We ran rev-vdW-DF2 on Mg2ZnPd (110) (space group Fm-3m, #225) (9.1 Å thick film) (remark: doubtful: it includes the strain energy of another functional's geometry) and found that its specific surface energy is 1.01 J m⁻².
We ran PET-MAD-S 1.6+D3(BJ) (machine-learned potential) on YAlN2 (11-20) (space group R-3m, #166) (8.0 Å thick film) and found that its specific surface energy is 2.44 J m⁻².
When the (010) surface of Ta3CN2 (space group Amm2) (4.6 Å film) is calculated with PET-OMAD-S (machine-learned potential), the specific surface energy is 3.10 J m⁻².
When the (11-20) surface of CdHgSTe (space group R3m) (8.7 Å film) is calculated with DFT (PBEsol), the specific surface energy is 0.17 J m⁻².
We ran MACE-MPA-0 (machine-learned potential) on InGa2SbAs2 (11-20) (space group P3m1, #156) (6.4 Å thick film) and found that its specific surface energy is 0.45 J m⁻².
When Zr3WRu2Si3 (010) (space group Amm2, #38) (17.8 Å thick film) is calculated with DFT (PBE), the specific surface energy is 2.47 J m⁻².
When the (001) surface of Pd4S (space group P-421c) (8.3 Å film) is calculated with DFT (PBEsol), the specific surface energy is 1.57 J m⁻².
When the (10-11) facet of scandium sesquioxide (Sc2O3) (space group R-3c, #167) (6.6 Å thick film) is calculated with MACE-MPA-0 (machine-learned potential), the specific surface energy is 1.00 J m⁻².